{"formula": "HgMoTa2", "sg": "Fm-3m", "xc": "PET-OMat-S (machine-learned potential)", "lowest ω_opt(Γ) (< 0 if imaginary) [cm⁻¹]": 102.5}
{"formula": "Mo3SiC4", "sg": "P-43m", "xc": "SevenNet-l3i5 (machine-learned potential)", "formation energy per atom [eV/atom]": 0.41}